Calculated properties

Crystal & System & Functional & Remark & Electric quadrupole coupling constant C_Q of the O-17 nucleus [MHz] & EFG asymmetry parameter η \\
\hline
a-InGaZnO4 (cooling rate 3 K/ps) & O atom (bonded to 2 In and 1 Ga; 3.92 Å from the defect) at interstitial H (charge -1; as H on metal; nearest metals Zn at 1.7 Å, In at 2.0 Å, Ga at 2.4 Å, Zn at 3.0 Å and Ga at 3.1 Å) & r2SCAN meta-GGA & such values missed their lab check; a learned potential made the glass; usually not the lowest form at this charge; the sign means little, as η is near 1 & 4.52 & 0.98 \\